TASK run on C interstitial near the nitrided SiO2/4H-SiC interface on the polar (0001) and (000-1) faces, 0.6 Å into the amorphous SiO2 from interface 2, the C face, (000-1), of 4H-SiC against nitrided SiO2, bonded to 1 C + 3 Si at charge +2, bonded to 1 C + 2 Si at charge -4 (remark: one site in one model; includes a wider rearrangement of the stack; its rebonding leaves an atom further out short of a bond; the defect moves or rebonds away from this site; not converged with the cell's size; the same calculation in HSE06 missed its lab check) finished: spacing of the (q/q−1) and (q+1/q) charge transition levels, U_eff = ε(q/q−1) − ε(q+1/q), at q = -2 = 0.07 eV, spacing of the (q/q−1) and (q+1/q) charge transition levels, U_eff = ε(q/q−1) − ε(q+1/q), at q = -3 = 0.79 eV